Calculated properties

With r2SCAN meta-GGA, we obtain for the (10-11) surface of Zr2TlN (space group P63/mmc) a work function of 3.8 eV.
With r2SCAN meta-GGA, we obtain for the Mo4VSi3(112) surface (space group I4/mcm) a work function of 4.2 eV.